Calculated properties

LAK gives Cs3SbAsI9 (P3m1) (remark: doubtful: it includes the strain energy of another functional's geometry) a Cs3Sb2I9–Cs3As2I9 mixing energy (P-3m1 endmembers as reference) of -1.423 meV atom⁻¹.